First-principles data

reaction Ru(Me-amd)2(CO)2(g) → Ru(s) + 1/2 C2H4(g) + 4 HCN(g) + 2 CO(g) + 3 CH4(g), Me-amd: N,N'-dimethylacetamidinate by r2SCAN+rVV10//rev-vdW-DF2 (remark: this method missed its lab check, putting depositions too far uphill) => reaction energy (electronic) 6.87 eV, reaction free energy at 200 °C with each gas at 1 bar 0.18 eV, reaction free energy at 300 °C with each gas at 1 bar -1.05 eV, reaction free energy at 400 °C with each gas at 1 bar -2.27 eV
the reaction Rh(C2H4)2Cp(g) + 49/2 O3(g) → Rh(s) + 9 CO2(g) + 49/2 O2(g) + 13/2 H2O(g) by r2SCAN+rVV10//rev-vdW-DF2 (remark: this method missed its lab check, putting depositions too far uphill) => reaction energy (electronic) -95.67 eV, reaction free energy at 200 °C with each gas at 1 bar -105.13 eV, reaction free energy at 300 °C with each gas at 1 bar -107.20 eV, reaction free energy at 400 °C with each gas at 1 bar -109.22 eV
reaction Ir(EtCp)(cod)(g) + 9/2 CH3CH2OH(g) → Ir(s) + 9/2 CH3CHO(g) + 15/2 C2H4(g), cod: 1,5-cyclooctadiene by r2SCAN+rVV10//rev-vdW-DF2 (remark: this method missed its lab check, putting depositions too far uphill) => reaction energy (electronic) 6.97 eV, reaction free energy at 200 °C with each gas at 1 bar 0.53 eV, reaction free energy at 300 °C with each gas at 1 bar -0.63 eV, reaction free energy at 400 °C with each gas at 1 bar -1.78 eV
overall reaction Mo(PF3)6 (g) + 2SiCl4 (g) + 4H2 (g) → MoSi2 (s) + 6PF3 (g) + 8HCl (g) by optB88-vdW//rev-vdW-DF2 (remark: this method missed its lab check, putting depositions too far uphill) => reaction energy (electronic) 8.29 eV, reaction free energy at 200 °C with each gas at 1 bar 2.36 eV, reaction free energy at 300 °C with each gas at 1 bar 1.21 eV, reaction free energy at 400 °C with each gas at 1 bar 0.08 eV